{"formula": "polar orthorhombic HfO2", "sg": "Pca21", "case": "pair made of C replacing O and Si replacing Hf (C_O–Si_Hf), charge -1, spin 1/2, on the O site with 4 Hf at a mean 2.18 Å, about C1 symmetry, nucleus: O with 1 Si at 1.69 Å and 2 Hf at 2.07 to 2.24 Å, 2.64 Å from the atom with the most spin", "xc": "HSE06", "remark": "this charge is never the stable one; the electron may be partly the host's own", "smallest-magnitude principal value of the ¹⁷O hyperfine tensor [MHz]": -7.63, "¹⁷O HFC principal value A_ii (second largest in magnitude) [MHz]": -7.80, "largest-magnitude principal value of the ¹⁷O hyperfine tensor [MHz]": -22.3, "core contribution to the ¹⁷O Fermi contact term [MHz]": 3.65}